Simulation summary

At the HSE06 on r2SCAN geometries level, an In atom (bonded to 6 O at 2.15 to 2.32 Å) in amorphous oxide with a metal composition of In:Ga:Zn = 3:2:1 (sample 3, generated by quenching, no defect introduced) (remark: such values missed their lab check, which had only other elements; a learned potential made the glass) shows an indium-115 quadrupolar coupling C_Q of 122 MHz.
At the HSE06 on r2SCAN geometries level, an In atom (bonded to 5 O at 2.05 to 2.31 Å) in amorphous In-Ga oxide (In:Ga = 2:1) (defect-free, quenched sample 3) (remark: such values missed their lab check, which had only other elements; a learned potential made the glass) shows an indium-115 quadrupolar coupling C_Q of 130 MHz.
According to r²SCAN, an In atom (bonded to 6 O; 2.72 Å from the defect) at interstitial H (charge -1; as a hydroxyl; nearest metals Ga at 2.4 Å, In at 2.7 Å, Ga at 3.0 Å, Ga at 3.3 Å and Ga at 3.4 Å) in amorphous In-Ga-Zn oxide (In:Ga:Zn = 1:4:1) (remark: such values missed their lab check, which had only other elements; a learned potential made the glass; metals trap two of the electrons, and in HSE06 such forms are almost never as stable as charge +1; includes a lasting rearrangement of the glass) has an indium-115 quadrupolar coupling C_Q of 147 MHz and a ηQ of 0.49.
According to r²SCAN, an In atom (bonded to 6 O; 3.23 Å from the defect) at an O vacancy (charge +2; the missing O was bonded to 1 In and 2 Zn; nearest metals In at 2.2 Å, Zn at 2.3 Å, Zn at 2.5 Å, In at 3.2 Å and In at 3.7 Å) in amorphous oxide of In and Zn in the atomic ratio 5:1 (remark: such values missed their lab check, which had only other elements; a learned potential made the glass) has an indium-115 quadrupolar coupling C_Q of -228 MHz and a ηQ of 0.70.
According to LAK on r2SCAN geometries, an In atom (bonded to 5 O; to 6 O without the defect; 2.83 Å from the defect) at interstitial H (charge +1; as a hydroxyl; nearest metals In at 2.5 Å, In at 2.6 Å, In at 2.7 Å, In at 2.8 Å and In at 3.0 Å) in amorphous In2O3 (remark: such values missed their lab check, which had only other elements; a learned potential made the glass) has an indium-115 quadrupolar coupling C_Q of -359 MHz.
According to r²SCAN, an In atom (bonded to 6 O at 2.14 to 2.26 Å) in amorphous In-Ga-Zn oxide (In:Ga:Zn = 3:1:1) (defect-free, quenched sample 6) (remark: such values missed their lab check, which had only other elements; a learned potential made the glass; the sign means little, as η is near 1) has an indium-115 quadrupolar coupling C_Q of -183 MHz and a ηQ of 0.95.
At the HSE06 on r2SCAN geometries level, an In atom (bonded to 6 O; 3.56 Å from the defect) at an O vacancy (charge +2; the missing O was bonded to 3 In and 2 Zn; nearest metals In at 2.3 Å, Zn at 2.5 Å, In at 2.5 Å, Zn at 2.5 Å and In at 2.6 Å) in amorphous oxide with a metal composition of In:Ga:Zn = 4:1:1 (remark: such values missed their lab check, which had only other elements; a learned potential made the glass; includes a lasting rearrangement of the glass) shows an indium-115 quadrupolar coupling C_Q of 93 MHz.
At the HSE06 on r2SCAN geometries level, an In atom (bonded to 6 O; 2.64 Å from the defect) at interstitial H (charge +1; as a hydroxyl; nearest metals Zn at 2.3 Å, Zn at 2.5 Å, Zn at 2.5 Å, In at 2.6 Å and Zn at 2.7 Å) in amorphous oxide of In and Zn in the atomic ratio 1:2 (remark: such values missed their lab check, which had only other elements; a learned potential made the glass) shows an indium-115 quadrupolar coupling C_Q of -338 MHz.
According to r²SCAN, an In atom (bonded to 5 O at 2.10 to 2.30 Å) in amorphous oxide of In and Zn in the atomic ratio 1:1 (sample 7, generated by quenching, no defect introduced) (remark: such values missed their lab check, which had only other elements; a learned potential made the glass; the sign means little, as η is near 1) has an indium-115 quadrupolar coupling C_Q of 177 MHz and a ηQ of 0.92.
At the LAK on r2SCAN geometries level, an In atom (bonded to 5 O; to 6 O without the defect; 2.46 Å from the defect) at an O vacancy (charge +2; the missing O was bonded to 4 In; nearest metals In at 2.3 Å, In at 2.4 Å, In at 2.5 Å, In at 2.6 Å and Ga at 3.5 Å) in amorphous oxide with a metal composition of In:Ga:Zn = 3:1:2 (remark: such values missed their lab check, which had only other elements; a learned potential made the glass; the sign means little, as η is near 1) shows an indium-115 quadrupolar coupling C_Q of -123 MHz.
According to HSE06 on r2SCAN geometries, an In atom (bonded to 5 O; 3.85 Å from the defect) at an O vacancy holding one H (charge -1; as H on metal; the missing O was bonded to 4 In; nearest metals In at 2.0 Å, In at 2.5 Å, In at 2.5 Å, Ga at 2.7 Å and In at 3.2 Å) in amorphous In-Ga-Zn oxide (In:Ga:Zn = 10:1:1) (remark: such values missed their lab check, which had only other elements; a learned potential made the glass; it may ionize in a larger cell; metals trap two of the electrons, and in HSE06 such forms are almost never as stable as charge +1; includes a lasting rearrangement of the glass) has an indium-115 quadrupolar coupling C_Q of 126 MHz.
According to LAK on r2SCAN geometries, an In atom (bonded to 6 O; to 5 O without the defect; 3.70 Å from the defect) at an O vacancy holding one H (charge +1; as H on metal; the missing O was bonded to 4 In and 1 Zn; nearest metals Zn at 2.1 Å, In at 2.3 Å, In at 2.3 Å, In at 2.5 Å and In at 2.7 Å) in amorphous oxide of In and Zn in the atomic ratio 2:1 (remark: such values missed their lab check, which had only other elements; a learned potential made the glass) has an indium-115 quadrupolar coupling C_Q of 123 MHz.
According to LAK on r2SCAN geometries, an In atom (with a share of the trapped electrons; neighbours O at 2.07, 2.17, 2.48 and 2.62 Å; nearest metal In at 2.73 Å; 2.67 Å from the defect) at interstitial H (charge -1; as a hydroxyl; nearest metals Ga at 2.4 Å, Ga at 2.6 Å, Ga at 2.6 Å, In at 2.7 Å and In at 3.4 Å) in amorphous In-Ga oxide (In:Ga = 1:1) (remark: such values missed their lab check, which had only other elements; a learned potential made the glass; metals trap two of the electrons, and in HSE06 such forms are almost never as stable as charge +1) has an indium-115 quadrupolar coupling C_Q of -485 MHz and a ηQ of 0.66.
At the LAK on r2SCAN geometries level, an In atom (with a share of the trapped electrons; neighbours O at 2.11, 2.18 and 2.25 Å; nearest metal In at 2.89 Å; 4.06 Å from the defect) at interstitial H (charge -1; as a hydroxyl; nearest metals Zn at 2.4 Å, In at 2.5 Å, Zn at 2.7 Å, In at 2.9 Å and In at 3.0 Å) in amorphous oxide with a metal composition of In:Ga:Zn = 2:1:2 (remark: such values missed their lab check, which had only other elements; a learned potential made the glass; it may ionize in a larger cell; metals trap two of the electrons, and in HSE06 such forms are almost never as stable as charge +1) shows an indium-115 quadrupolar coupling C_Q of -331 MHz and a ηQ of 0.71.
According to HSE06 on r2SCAN geometries, an In atom (bonded to 7 O; to 6 O without the defect; 2.65 Å from the defect) at interstitial H (charge +1; as a hydroxyl; nearest metals Ga at 2.3 Å, In at 2.7 Å, Ga at 3.1 Å, In at 3.3 Å and Ga at 3.3 Å) in amorphous oxide of In and Ga in the atomic ratio 1:2 (remark: such values missed their lab check, which had only other elements; a learned potential made the glass) has an indium-115 quadrupolar coupling C_Q of 251 MHz.
According to r²SCAN, an In atom (bonded to 6 O; 3.76 Å from the defect) at an O vacancy holding two H (charge +2; as one H on metal and a hydroxyl; the missing O was bonded to 4 In; nearest metals In at 2.2 Å, In at 2.2 Å, In at 2.2 Å, In at 2.7 Å and In at 3.8 Å) in amorphous In-Ga oxide (In:Ga = 3:1) (remark: such values missed their lab check, which had only other elements; a learned potential made the glass) has an indium-115 quadrupolar coupling C_Q of -364 MHz and a ηQ of 0.48.
At the HSE06 on r2SCAN geometries level, an In atom (bonded to 6 O at 2.15 to 2.20 Å) in amorphous In-Ga-Zn oxide (In:Ga:Zn = 5:1:3) (defect-free, quenched sample 5) (remark: such values missed their lab check, which had only other elements; a learned potential made the glass) shows an indium-115 quadrupolar coupling C_Q of 105 MHz.
According to LAK on r2SCAN geometries, an In atom (bonded to 6 O; 2.60 Å from the defect) at interstitial H (charge +1; as a hydroxyl; nearest metals Zn at 2.4 Å, Zn at 2.4 Å, Zn at 2.6 Å, In at 2.6 Å and In at 2.9 Å) in amorphous oxide of In and Zn in the atomic ratio 1:3 (remark: such values missed their lab check, which had only other elements; a learned potential made the glass) has an indium-115 quadrupolar coupling C_Q of -165 MHz.
According to HSE06 on r2SCAN geometries, an In atom (neighbours O at 2.08, 2.10, 2.12, 2.18 and 2.23 Å; nearest metal Ga at 2.98 Å; 2.53 Å from the defect) at an O vacancy (charge +2; the missing O was bonded to 1 In, 1 Ga and 2 Zn; nearest metals Zn at 1.9 Å, Ga at 2.0 Å, Zn at 2.4 Å, In at 2.5 Å and Ga at 3.2 Å) in non-crystalline InGaZnO4 (remark: such values missed their lab check, which had only other elements; a learned potential made the glass) has an indium-115 quadrupolar coupling C_Q of 232 MHz and a ηQ of 0.63.
According to HSE06 on r2SCAN geometries, an In atom (bonded to 6 O; 3.93 Å from the defect) at an O vacancy holding one H (charge -1; as H on metal; the missing O was bonded to 2 In, 1 Ga and 1 Zn; nearest metals In at 1.7 Å, Zn at 2.2 Å, Ga at 2.3 Å, In at 3.1 Å and Ga at 3.4 Å) in amorphous In-Ga-Zn oxide (In:Ga:Zn = 2:3:1) (remark: such values missed their lab check, which had only other elements; a learned potential made the glass; it may ionize in a larger cell; metals trap two of the electrons, and in HSE06 such forms are almost never as stable as charge +1) has an indium-115 quadrupolar coupling C_Q of 175 MHz.